With DFT-LDA, we obtain for Sn<sub>2</sub>Si<sub>7</sub>C (space group R3m, rhombohedral) (+1.5% biaxial strain in (0001), no Poisson relaxation) a density of states within about 0.2 eV of the Fermi level of 0.102 states/eV per atom, an energy relative to the unstrained cell of 5.704 meV/atom and a mean in-plane stress, positive in tension of 3.037 GPa. With HISS, we obtain for Ga<sub>4</sub>Ag<sub>2</sub>YCa (space group Amm2, orthorhombic) a density of states within about 0.2 eV of the Fermi level of 0.241 states/eV per atom. With HISS, we obtain for BiIn<sub>4</sub> (space group P-3m1, trigonal) a density of states within about 0.2 eV of the Fermi level of 0.365 states/eV per atom. Calculations on AlGa<sub>2</sub>AsP<sub>4</sub> (space group Amm2, orthorhombic) with MS1 yield a density of states within about 0.2 eV of the Fermi level of 0.200 states/eV per atom. Calculations on Nb4N5 (space group I4/m) with DFT-LDA yield a density of states within about 0.2 eV of the Fermi level of 0.219 states/eV per atom. With AM05, we obtain for Ag3PSe4 (space group P-43m) a density of states within about 0.2 eV of the Fermi level of 0.180 states/eV per atom, a shear modulus (Hill average) of 9.59 GPa, a Young's modulus (Hill average) of 27.11 GPa, an elastic constant C11 of 60.01 GPa, an elastic constant C12 of 48.22 GPa and an elastic constant C44 of 13.29 GPa. With SCAN, we obtain for NiPt<sub>2</sub>Zr (space group P4/mmm, tetragonal) a density of states within about 0.2 eV of the Fermi level of 0.236 states/eV per atom and a mean Fermi velocity of 3.038 10⁵ m/s. Calculations on LaGe2 (space group I41/amd) (on the lattice of LaSi2) with AM05 yield a density of states within about 0.2 eV of the Fermi level of 0.429 states/eV per atom.